DFT results

- orthorhombic RhMnLiO4 [#74], -1% uniaxial strain along [100]: PBEsol longest distance from Mn to its first shell of neighbours 1.916 Å, mean transverse strain 0.267 %
- orthorhombic Fe6CoMn [#25]: PBEsol longest distance from Mn to its first shell of neighbours 2.452 Å
- monoclinic ZnMnS2 [#8], +1.5% biaxial strain in the (001) plane: PBEsol longest distance from Mn to its first shell of neighbours 2.375 Å, strain normal to the (001) plane -1.248 %
- monoclinic Al4ZnMnTe8 [#5], -1% biaxial strain in the (001) plane: PBEsol longest distance from Mn to its first shell of neighbours 2.669 Å, strain normal to the (001) plane 0.903 %
- MnPtTe2 [Pmma], +2% uniaxial strain along [100]: PBEsol longest distance from Mn to its first shell of neighbours 2.813 Å, mean transverse strain -0.488 %
- Mn2AlSb [P21], -1.6% biaxial strain in the (100) plane: PBE longest distance from Mn to its first shell of neighbours 3.083 Å, strain normal to the (100) plane 1.339 %
- orthorhombic Ni3Mn2CrP3 [#38], -3% biaxial strain in the (010) plane: PBEsol longest distance from Mn to its first shell of neighbours 2.644 Å, strain normal to the (010) plane 3.555 %
- Mn2FeCo [Pmm2], +1% uniaxial strain along [001]: PBE (remark: doubtful) longest distance from Mn to its first shell of neighbours 2.535 Å, mean transverse strain -0.241 %
- monoclinic Co3Fe4Mn [#6], -1.5% uniaxial strain along [001]: PBEsol longest distance from Mn to its first shell of neighbours 2.448 Å, mean transverse strain 0.336 %
- monoclinic MnNaF4 [#14], +2% biaxial strain in the (001) plane: PBE longest distance from Mn to its first shell of neighbours 1.895 Å, strain normal to the (001) plane -1.518 %
- Mn2IrCu [Pmmm], -2.4% uniaxial strain along [100]: PBE longest distance from Mn to its first shell of neighbours 2.663 Å, mean transverse strain 0.524 %
- monoclinic Ni2FeMn [#12], +1% uniaxial strain along [100]: PBE (remark: not the ground state) longest distance from Mn to its first shell of neighbours 2.550 Å, mean transverse strain -0.170 %
- orthorhombic MnVB4 [#47], -2.4% biaxial strain in the (100) plane: PBE longest distance from Mn to its first shell of neighbours 2.267 Å, strain normal to the (100) plane 0.957 %
- orthorhombic PtFe6Mn [#65], at 1.5 GPa: PBE longest distance from Mn to its first shell of neighbours 2.495 Å, change in volume -0.921 %
- Mn3Fe3Ga2 [Amm2], -1.5% biaxial strain in the (010) plane: PBEsol longest distance from Mn to its first shell of neighbours 2.691 Å, strain normal to the (010) plane 4.381 %
- Mn [Fmmm], at 15 GPa: PBE longest distance from Mn to its first shell of neighbours 2.777 Å, change in volume -6.680 %
- orthorhombic MnNi [#38], at 5 GPa: PBEsol longest distance from Mn to its first shell of neighbours 2.480 Å, change in volume -2.599 %
- orthorhombic PdPtFeMn [#65], +2% biaxial strain in the (001) plane: PBEsol longest distance from Mn to its first shell of neighbours 2.757 Å, strain normal to the (001) plane -1.126 %
- MnFeCoNi [P2/m], -2.25% biaxial strain in the (001) plane: PBE longest distance from Mn to its first shell of neighbours 2.502 Å, strain normal to the (001) plane 0.618 %
- orthorhombic MnV3 [#65], +1.2% uniaxial strain along [001]: PBE longest distance from Mn to its first shell of neighbours 2.916 Å, mean transverse strain -0.409 %
- Cd2MnSeTe2 [Imm2]: PBEsol longest distance from Mn to its first shell of neighbours 2.699 Å
- TaMnFe [Amm2]: PBEsol longest distance from Mn to its first shell of neighbours 2.430 Å
- monoclinic MnCaO2 [#12], -0.8% biaxial strain in the (001) plane: PBE longest distance from Mn to its first shell of neighbours 2.278 Å, strain normal to the (001) plane 0.555 %
- orthorhombic MnNbB4 [#47], -1.5% uniaxial strain along [010]: PBEsol longest distance from Mn to its first shell of neighbours 2.337 Å, mean transverse strain 0.303 %